First-principles data

1. CrMnNi$_{4}$Sn$_{2}$ [R$\bar{3}$m]: r²SCAN Cr-site V$_{zz}$ -0.11 ×10²¹ V/m², electric field gradient asymmetry η at the chromium nucleus 0.00, Cr NQCC (absolute value) 0.405 MHz, highest ν$_{NQR}$(Cr) 0.202 MHz, Mn-site V$_{zz}$ 0.14 ×10²¹ V/m², electric field gradient asymmetry η at the manganese nucleus 0.00
2. Ca$_{3}$Ti$_{8}$S$_{16}$ [C2/m]: r²SCAN net spin moment 0.22 μ_B/atom